SnGe11 (C2), In substituting for Ge (site 4 of 6), 1 in 22; SevenNet-l3i5 (machine-learned potential); substitution energy 0.13 eV
La2Ni2Sn (P4/mbm), (100) slab, 11.2 Å film; GGA-PBEsol; density of states within about 0.2 eV of the Fermi level 0.646 states/eV per atom